{"compound": "Ir(1,5-cyclooctadiene)* + O* → Ir* + cyclo[CH(O)CH2CH2CHCHCH2CH2CH]* on the Ir(100) surface", "system": "cod: 1,5-cyclooctadiene", "method": "optB88-vdW//rev-vdW-DF2", "remark": "the same calculation in rev-vdW-DF2 missed its lab check; only an estimate, as no saddle converged", "activation energy relative to the separately adsorbed reactants [eV]": 2.48}
{"compound": "Si→As substitution at the coincident-site-lattice interface of C54 TiSi2(001) and 2H (wurtzite) AlN(000-1) with N termination", "system": "substituting on the most compressed Si site, one solute atom per 0.79 nm², matched at 4:9 surface cells, rotated by 0.1°, AlN strained by 2.5% and 1.9%, with a the shortest axis and c the longest", "method": "r²SCAN", "remark": "not checked against measurements; an idealized interface, with no sites tried inside the AlN", "E_seg vs. substitutional solute in bulk TiSi2 (E_seg < 0: segregation favored) [eV]": -0.07}